First-principles data

- amorphous InGaO_x (In/Ga = 1/2), Ga atom (bonded to 4 O; 2.77 Å from the defect) at interstitial H (charge -1; as H on metal; nearest metals Ga at 1.5 Å, Ga at 2.1 Å, In at 2.8 Å, Ga at 2.8 Å and In at 2.9 Å): LAK on r2SCAN geometries (remark: such values missed their lab check; a learned potential made the glass; usually not the lowest form at this charge) C_Q(⁷¹Ga) -20.7 MHz
- InGaZnO4 in the amorphous state, Ga atom (bonded to 5 O at 1.86 to 2.01 Å), defect-free, quenched sample 6: r2SCAN with semicore states (remark: such values missed their lab check; a learned potential made the glass) C_Q(⁷¹Ga) 14.3 MHz
- amorphous oxide with a metal composition of In:Ga:Zn = 1:3:2, Ga atom (bonded to 4 O; 3.49 Å from the defect) at interstitial H (charge -1; as a hydroxyl; nearest metals Zn at 2.3 Å, Ga at 2.4 Å, Ga at 2.4 Å, In at 2.8 Å and In at 3.2 Å): HSE06 on r2SCAN geometries (remark: such values missed their lab check; a learned potential made the glass; metals trap two of the electrons, and in HSE06 such forms are almost never as stable as charge +1; includes a lasting rearrangement of the glass) C_Q(⁷¹Ga) -16.8 MHz
- amorphous oxide with a metal composition of In:Ga:Zn = 2:1:2, Ga atom (bonded to 4 O; to 5 O without the defect; 2.93 Å from the defect) at interstitial H (charge +1; as a hydroxyl; nearest metals In at 2.5 Å, Ga at 2.7 Å, In at 2.7 Å, In at 2.9 Å and Ga at 2.9 Å): r²SCAN (remark: such values missed their lab check; a learned potential made the glass) C_Q(⁷¹Ga) -22.8 MHz, electric field gradient asymmetry parameter 0.61
- amorphous InGaO_x (In/Ga = 1/1), Ga atom (bonded to 4 O; 2.54 Å from the defect) at an O vacancy holding one H (charge -1; as H on metal; the missing O was bonded to 1 In and 2 Ga; nearest metals In at 1.5 Å, Ga at 1.7 Å, Ga at 2.7 Å, Ga at 3.5 Å and In at 3.7 Å): r²SCAN (remark: such values missed their lab check; a learned potential made the glass; metals trap two of the electrons, and in HSE06 such forms are almost never as stable as charge +1) C_Q(⁷¹Ga) 22.1 MHz, electric field gradient asymmetry parameter 0.72
- Ga2O3 in the amorphous state, Ga atom (bonded to 5 O; 2.91 Å from the defect) at an O vacancy holding one H (charge -1; as H on metal; the missing O was bonded to 3 Ga; nearest metals Ga at 1.3 Å, Ga at 1.6 Å, Ga at 2.6 Å, Ga at 3.5 Å and Ga at 3.5 Å): HSE06 on r2SCAN geometries (remark: such values missed their lab check; a learned potential made the glass; metals trap two of the electrons, and in HSE06 such forms are almost never as stable as charge +1) C_Q(⁷¹Ga) 20.4 MHz
- amorphous oxide with a metal composition of In:Ga:Zn = 5:1:6, Ga atom (bonded to 4 O; 3.71 Å from the defect) at an O vacancy (charge +2; the missing O was bonded to 2 In and 2 Zn; nearest metals In at 2.2 Å, Zn at 2.2 Å, Zn at 2.2 Å, In at 2.3 Å and Zn at 3.6 Å): LAK on r2SCAN geometries (remark: such values missed their lab check; a learned potential made the glass; includes a lasting rearrangement of the glass) C_Q(⁷¹Ga) 34.0 MHz
- amorphous oxide with a metal composition of In:Ga:Zn = 4:2:3, Ga atom (bonded to 4 O; 3.95 Å from the defect) at an O vacancy (charge +2; the missing O was bonded to 2 In and 2 Zn; nearest metals Zn at 2.3 Å, In at 2.5 Å, Zn at 2.6 Å, In at 3.1 Å and In at 3.3 Å): LAK on r2SCAN geometries (remark: such values missed their lab check; a learned potential made the glass) C_Q(⁷¹Ga) 18.5 MHz
- amorphous oxide with a metal composition of In:Ga:Zn = 1:2:1, Ga atom (bonded to 5 O at 1.83 to 2.14 Å), defect-free, quenched sample 3: r²SCAN (remark: such values missed their lab check; a learned potential made the glass) C_Q(⁷¹Ga) -25.4 MHz, electric field gradient asymmetry parameter 0.62
- amorphous In-Ga-Zn oxide (In:Ga:Zn = 1:3:6), Ga atom (bonded to 4 O; 2.50 Å from the defect) at an O vacancy (charge +2; the missing O was bonded to 1 Ga and 3 Zn; nearest metals Zn at 2.2 Å, Ga at 2.5 Å, Zn at 2.6 Å, Zn at 2.7 Å and Zn at 3.4 Å): LAK on r2SCAN geometries (remark: such values missed their lab check; a learned potential made the glass) C_Q(⁷¹Ga) 16.8 MHz
- amorphous Ga-Zn oxide (Ga:Zn = 5:1), Ga atom (bonded to 5 O; 3.98 Å from the defect) at an O vacancy holding one H (charge -1; as H on metal; the missing O was bonded to 3 Ga; nearest metals Ga at 1.5 Å, Ga at 1.7 Å, Ga at 2.1 Å, Ga at 3.2 Å and Ga at 3.4 Å): r²SCAN (remark: such values missed their lab check; a learned potential made the glass; metals trap two of the electrons, and in HSE06 such forms are almost never as stable as charge +1) C_Q(⁷¹Ga) 14.9 MHz, electric field gradient asymmetry parameter 0.86
- amorphous oxide with a metal composition of In:Ga:Zn = 2:3:1, Ga atom (bonded to 4 O; 3.61 Å from the defect) at an O vacancy (charge 0; the missing O was bonded to 1 In, 1 Ga and 1 Zn; nearest metals Ga at 1.4 Å, Zn at 2.0 Å, In at 2.0 Å, In at 3.3 Å and Zn at 3.4 Å): LAK on r2SCAN geometries (remark: such values missed their lab check; a learned potential made the glass; the sign means little, as η is near 1) C_Q(⁷¹Ga) 16.7 MHz